Calculated properties

Zr5RhCu4 (space group P4/mmm, #123) by DFT (r2SCAN) → fractional change in magnetic moment per fractional change in volume 0.76, bulk modulus −V(∂P/∂V) 133 GPa
K2LuIrO6 (space group Fm-3m) by DFT (r2SCAN) → fractional change in magnetic moment per fractional change in volume 0.65, bulk modulus −V(∂P/∂V) 137 GPa
TiCoRhPt (space group Pmmm, #47) by DFT (r2SCAN) → fractional change in magnetic moment per fractional change in volume 1.05, bulk modulus −V(∂P/∂V) 220 GPa
VMo2O6 (space group P42/mnm) by r²SCAN+U → fractional change in magnetic moment per fractional change in volume 0.28, bulk modulus −V(∂P/∂V) 246 GPa
Yb2IrGe2 (space group C2/m, #12) by DFT (r2SCAN) → fractional change in magnetic moment per fractional change in volume -0.78, bulk modulus −V(∂P/∂V) 86.6 GPa
Ce3Co11B4 (space group P6/mmm, #191) by DFT (r2SCAN) → fractional change in magnetic moment per fractional change in volume 1.60, bulk modulus −V(∂P/∂V) 177 GPa
CaMg14Ti (space group P-6m2, #187) by DFT (r2SCAN) → fractional change in magnetic moment per fractional change in volume 0.62, bulk modulus −V(∂P/∂V) 38.6 GPa
CeCrOSe2 (space group C2/m, #12) by DFT (r2SCAN) → fractional change in magnetic moment per fractional change in volume 0.35, bulk modulus −V(∂P/∂V) 95.7 GPa